{"formula": "low-density a-InGaZnO4 model with ρ = 5.24 g·cm⁻³", "case": "O atom (bonded to 1 In and 2 Zn; to 2 In and 2 Zn without the defect; 1.92 Å from the defect) at an O vacancy holding one H (charge +1; as H on metal; the missing O was bonded to 1 In, 1 Ga and 1 Zn; nearest metals In at 2.1 Å, Zn at 2.4 Å, Ga at 3.3 Å, In at 3.5 Å and Zn at 3.7 Å)", "xc": "r2SCAN", "remark": "not checked against measurements; a learned potential made the glass; includes a lasting rearrangement of the glass; without the cell's charged background, about 0.2 eV higher per unit of positive charge; with the core hole its sign may differ", "initial-state O 1s binding energy relative to the average for oxygen in the defect-free film [eV]": -0.09, "ΔEB(O 1s, initial state) with respect to the same site in the defect-free cell [eV]": 0.19}